Formula & Method & Solute left in the grains [at%] \\
\hline
Cu_(1−x)In_x (x = 0.13%) with 70 nm crystallites and Σ5(310) grain boundaries & PBE segregation energy in McLean's isotherm & 0.000 \\